DFT results

cubic Laves phase NbCr₂, v_Cr⁰ defect, 24-atom supercell, Nb-rich conditions
functional: PET-OMat-S (machine-learned potential)
ΔEf: 2.51 eV

HfZrSi₂O₈ (space group I4̄m2), v_Si⁰ defect (site 1 of 2), supercell size: 36 atoms, reference: pure elements
functional: PBEsol
ΔEf: 15.32 eV

ZrTe₂ (space group P3̄m1), Teᵢ⁰ defect, 27-atom supercell, Te-rich conditions
functional: SevenNet-0 (machine-learned potential)
remark: doubtful: it includes the strain energy of another functional's geometry
ΔEf: 2.50 eV

SnSiO₄ (space group Cmmm), v_O⁰ defect (4-fold site), supercell size: 24 atoms, reference: pure elements
functional: WC
remark: doubtful: it includes the strain energy of another functional's geometry
ΔEf: 3.29 eV

SnGe₄SeTe₄ (space group Cm), v_Te⁰ defect (site 2 of 4), supercell size: 30 atoms, reference: pure elements
functional: PBEsol
remark: doubtful: it includes the strain energy of another functional's geometry
ΔEf: 2.87 eV

K₅SnAs₃ (space group P2₁/c), v_As⁰ defect (6-fold site), supercell size: 36 atoms, reference: pure elements
functional: PBEsol
ΔEf: 1.48 eV

W₄Se₇Te (space group P3m1), v_W⁰ defect (site 3 of 4), supercell size: 36 atoms, reference: pure elements
functional: PET-OMat-S (machine-learned potential)
remark: doubtful: it includes the strain energy of another functional's geometry
ΔEf: 2.51 eV

PbCdTe2 (space group R-3m), neutral Cd-on-Te antisite, 28-atom cell, from the pure elements
functional: PBE
remark: doubtful: it includes the strain energy of another functional's geometry
ΔEf: 1.39 eV

Ga2Al2AsSb3 (space group R3m), neutral Sb vacancy (site 3 of 3), 32-atom cell, from the pure elements
functional: r2SCAN
remark: doubtful: it includes the strain energy of another functional's geometry
ΔEf: 3.48 eV

NaH₆Al₃Se₂O₁₄ (space group R3̄m), Seᵢ⁰ defect, supercell size: 26 atoms, reference: pure elements
functional: SevenNet-0 (machine-learned potential)
ΔEf: 2.14 eV

CuInSe₂ (space group P4̄m2), v_In⁰ defect, supercell size: 32 atoms, reference: pure elements
functional: MACE-MPA-0 (machine-learned potential)
ΔEf: 2.13 eV

wurtzite AlAs, v_As⁰ defect, 72-atom supercell, Al-rich conditions
functional: PBEsol
remark: doubtful
ΔEf: 2.95 eV

cubic BaF2 (space group Fm-3m), neutral Li interstitial, 24-atom cell, Ba-rich
functional: PBEsol
remark: doubtful: it includes the strain energy of another functional's geometry
ΔEf: 1.92 eV

CuAu-ordered Ga₂AsSb, v_Ga⁰ defect, supercell size: 32 atoms, reference: pure elements
functional: PBE
remark: doubtful: it includes the strain energy of another functional's geometry
ΔEf: 1.79 eV

SnGeSb4Te8 (space group P-1), neutral Sb vacancy (site 1 of 2), 28-atom cell, from the pure elements
functional: PBE
remark: doubtful: it includes the strain energy of another functional's geometry
ΔEf: 0.16 eV

trigonal Te (space group P3₁21), v_Te⁰ defect, supercell size: 27 atoms, reference: pure elements
functional: PBE
remark: doubtful
ΔEf: 0.74 eV
experimental value: Te (P3121): vacancy formation energy = 0.8 eV (single crystal, approximate, from quenched-in acceptor concentration attributed to vacancies, quenching)

Al2InN3 (space group Cmc21), neutral Al-on-In antisite, 48-atom cell, from the pure elements
functional: LDA
remark: doubtful: it includes the strain energy of another functional's geometry
ΔEf: -2.24 eV

In2TeSe (space group P4/mmm), neutral Se interstitial, 32-atom cell, from the pure elements
functional: LDA
remark: doubtful: it includes the strain energy of another functional's geometry
ΔEf: -0.16 eV

Sc₃InN₄ (space group Pmmm), Liᵢ⁰ defect, supercell size: 32 atoms, reference: pure elements
functional: AM05
remark: doubtful: it includes the strain energy of another functional's geometry
ΔEf: 2.46 eV

Ir3Te4Se4 (space group P-1), neutral Se interstitial, 33-atom cell, from the pure elements
functional: rev-vdW-DF2
remark: doubtful: it includes the strain energy of another functional's geometry
ΔEf: 3.84 eV

Mg₄HfTiO₈ (space group C2/m), v_O⁰ defect (next to 1 Hf and 3 Mg), supercell size: 28 atoms, reference: pure elements
functional: r2SCAN
remark: doubtful
ΔEf: 7.01 eV

HfNbN₂ (space group P3m1), v_N⁰ defect, supercell size: 36 atoms, reference: pure elements
functional: PBE
ΔEf: 2.78 eV

InGaAl2Se6 (space group R3), neutral Se vacancy (site 1 of 2), 30-atom cell, from the pure elements
functional: PBEsol
ΔEf: 2.13 eV

wurtzite MgTe, Liᵢ⁰ defect, 36-atom supercell, Te-rich conditions
functional: SevenNet-l3i5 (machine-learned potential)
ΔEf: -0.55 eV